{"formula": "ZnBe2O3", "sg": "No. 36", "xc": "r2SCANh", "signed distance to the hull of all other phases (positive above) [meV per atom]": 21}
{"formula": "K3Ni6Ge2P4", "sg": "Cm", "xc": "DFT (r2SCAN)", "signed distance to the hull of all other phases (positive above) [meV per atom]": 15, "density of states at the Fermi level [per eV per atom]": 0.30}
{"formula": "RbFe2Br7", "sg": "C2", "xc": "r2SCAN+rVV10", "signed distance to the hull of all other phases (positive above) [meV per atom]": 1}
{"formula": "Ba(OH)2·H2O", "sg": "No. 6", "xc": "r2SCAN+rVV10", "signed distance to the hull of all other phases (positive above) [meV per atom]": 35, "cohesive energy [eV/atom]": 4.14}
{"formula": "Na2CdO2", "sg": "No. 9", "xc": "DFT (r2SCAN)", "signed distance to the hull of all other phases (positive above) [meV per atom]": 28}
{"formula": "Li13Co6RuO20", "sg": "P1", "xc": "r2SCAN+U", "signed distance to the hull of all other phases (positive above) [meV per atom]": 43}
{"formula": "spinel CdAl2O4", "sg": "Fd-3m", "xc": "DFT (r2SCAN)", "signed distance to the hull of all other phases (positive above) [meV per atom]": 28}
{"formula": "NiMnSe2", "sg": "P-3m1", "xc": "DFT (r2SCAN)", "signed distance to the hull of all other phases (positive above) [meV per atom]": 6}